Computed values

Formula; Case; Method; Remark; Result
CO2 adsorbate on the clean (110) surface of molybdenum; molecularly adsorbed at 0.89 per nm²; rev-vdW-DF2; at best metastable, as a reacted form is lower in r2SCAN+rVV10; minimum C-Mo distance between adsorbate C and surface Mo 2.10 Å
CN adspecies on the Si termination of Mo3Si(110); -; rev-vdW-DF2; -; "nearest surface Mo distance from adsorbate C 1.99 Å; nearest surface Si distance from adsorbate C 2.21 Å; nearest surface Si distance from adsorbate N 1.93 Å; nearest surface Mo distance from adsorbate N 2.28 Å; C-N bond length of the adsorbed species 1.27 Å"
butanal adsorbed on bare β-Mo2N(001); molecularly adsorbed at 0.69 per nm²; r²SCAN+rVV10; the surface is metastable, as it has a lower form; "minimum C-Mo distance between adsorbate C and surface Mo 2.22 Å; minimum O-Mo distance between adsorbate O and surface Mo 2.17 Å; minimum H-Mo distance between adsorbate H and surface Mo 2.00 Å; largest-magnitude change in C-O bond length on adsorption (signed) 0.184 Å; largest-magnitude change in C-H bond length on adsorption (signed) 0.058 Å; largest Δd(C-C) on adsorption 0.013 Å"